Simulation summary

K7LiSi8 [Pa-3]
functional: DFT (r2SCAN)
formation enthalpy: -0.17 eV/atom